Simulation summary

CaIr2Si2(100) (space group P4/nmm, No. 129) / DFT (r2SCAN) / electron work function 4.08 eV
ThNbGe (space group P4/nmm) / hybrid DFT (HSE06) / calculated band-gap energy 0.00 eV
NdNiGa (space group P4/nmm), (001) surface, no spin / DFT (r2SCAN) / surface formation energy 0.58 J m⁻²
Ag4Al4O18PdSi4Sr (space group I41/amd, No. 141) / hybrid DFT (HSE06) / calculated band-gap energy 3.47 eV
Hf7N (space group P63/mmc, No. 194) / DFT (r2SCAN) / formation energy per atom -0.49 eV per atom
Ag2As7In8Te3(100) (space group Cm, No. 8) / RPBE / hydrogen adsorption energy calculated with the RPBE functional 0.00 eV / chlorine adsorption energy calculated with the RPBE functional -0.40 eV / ΔE_H* − ΔE_Cl* (RPBE) 0.40 eV
BaCaLi4N6Si2Sr(110) (space group C2, No. 5) / DFT (r2SCAN) / surface formation energy 1.06 J m⁻²
Ba7BiCu2 (space group P3m1, No. 156) / r2SCAN+rVV10 / magnetization M 0.08 μB per atom
LiBiCuSbS4 (space group Pmn21), (001) surface / r2SCAN+D4 / surface formation energy 0.34 J m⁻²
Si (space group P-3m1) / DFT (r2SCAN) / maximum local magnetic moment 0.23 μ_B / volume magnetization μ0M 0.00 T / E(lowest non-FM order) − E(FM) -1 meV per magnetic atom
SiC (space group P63mc) / DFT (r2SCAN) / formation energy per atom -0.26 eV per atom; vs observed: SiC (β, cubic, F-43m): formation enthalpy = -65.3 kJ/mol, or -0.338 eV/atom (298 K)
As4Hg7I6Sn(100) (space group P213, No. 198) / r2SCAN+rVV10 / surface formation energy 0.36 J m⁻²
Fe2O4Si(11-20) (space group R-3, No. 148), on: cation / r2SCAN+U (remark: with the H2O split) / cation-site H2O adsorption energy -1.35 eV / adsorption energy difference (H2O minus NH3) at a metal or metalloid cation site 0.01 eV
Ni3GeV4O16 (space group C2/m) / r2SCAN+U / B0 101 GPa
LiY2CuSe4 (space group R3m) / DFT (r2SCAN) / r2SCAN electronic dielectric constant 7.14
IrNaSSe (space group P3m1, No. 156) / r2SCAN+rVV10 / density 7.14 g/cm^3 / decomposition energy (negative if stable) 15 meV per atom / cohesive energy Ec 4.41 eV per atom
ScRh5In4 (space group C2/m) / DFT (r2SCAN) / formation energy per atom -0.68 eV per atom
MoN6Ti4 (space group C2/m, No. 12) / DFT (r2SCAN) / formation energy per atom -1.53 eV per atom
AgNbO3 (space group R3c, No. 161) / DFT (PBEsol) / density 6.87 g/cm^3 / decomposition energy (negative if stable) 38 meV per atom; vs observed: AgNbO3 (phase not stated): density = 6.8 g/cm³ (theoretical (X-ray) density)
LiSbZn (space group F-43m, No. 216) / DFT (r2SCAN) / formation energy per atom -0.46 eV per atom
O6TiZr2 (space group P42/mnm, No. 136) / an optimally tuned hybrid (PBE-based, with a spin-orbit correction) / calculated lowest direct band gap minus fundamental band gap from the optimally tuned hybrid 0.07 eV
NbO5Ta (space group Cc, No. 9) / r2SCAN+rVV10 / G 72 GPa / modulus of elasticity in tension 183 GPa
O7TaTiV (space group P213, No. 198) / DFT (r2SCAN) / B0 59 GPa
B7Cu16HIn8PbSe31 (space group P1, No. 1) / r2SCANh / magnetization M 0.00 μB per atom